Compound  Symmetry  System  Method  Remark  Result
trigonal SrTbZn2Ga2  P-3m1, trigonal  -  HSE06  -  calculated band gap 0.00 eV
W2Ti  Cmmm  -  MS2  -  density of states within about 0.2 eV of the Fermi level 1.115 states/eV per atom
tetragonal BeZnGe2Bi4  I-4, tetragonal  -  SevenNet-l3i5 (machine-learned potential)  -  volume 30.8 Å³/atom
Sc2Te3  R-3  -  LDA (VWN)  -  calculated smallest direct gap 0.317 eV
monoclinic Mg3Te2S  Cc, monoclinic  under biaxial strain of +1.5% in the (001) plane, other dimensions fixed  PBEsol  -  lowest optical phonon at the zone centre (negative if imaginary) 44.66 cm⁻¹; mean electronic relative permittivity 5.298; long-wavelength refractive index (mean over directions) 2.302
cubic NbMn4Cd  F-43m, cubic  with the lattice vectors of NbMn4In  PBEsol  -  lowest optical phonon at the zone centre (negative if imaginary) 121.2 cm⁻¹
hexagonal HfPd2  P6/mmm, hexagonal  -  HSE06  without LO-TO splitting  highest zone-center phonon frequency 218 cm-1
orthorhombic Pb2HfTiO6  Imm2, orthorhombic  -  r2SCAN  -  lattice constant a 5.401 Å; lattice constant b 5.432 Å; lattice constant c 9.657 Å; density 8.636 g/cm³; mean distance to the nearest neighbour 2.059 Å
Y3GaSe2  Immm  +2% biaxial strain in the (001) plane, other dimensions held  PET-OMAD-S (machine-learned potential)  without LO-TO splitting  highest zone-center phonon frequency 193 cm-1
trigonal In3Al3P2Sb4  P3m1, trigonal  -  MACE-MPA-0 (machine-learned potential)  -  bulk modulus 53 GPa
orthorhombic PrNiB2  Amm2, orthorhombic  -  PBEsol  not the ground state  volume 13.7 Å³/atom
trigonal InAl2N3  P3m1, trigonal  -  PBEsol  without LO-TO splitting  highest zone-center phonon frequency 780 cm-1